Calculated properties

formula  case  functional  remark  zero-point correction to the solution energy at the most stable site (from Cl2 gas) [eV]  zero-point correction to the activation energy of diffusion [eV]
an extra Cl atom in amorphous Ta50C25N25  mean over cells  DFT (r2SCAN)  not checked against measurements; a site's energy may be too low, if the glass itself settled; a most stable site has a host atom moved to another place, and a lower one may have been missed; the glass itself settled at a site, which makes this unsure; a learned potential made the glass  0.03  0.00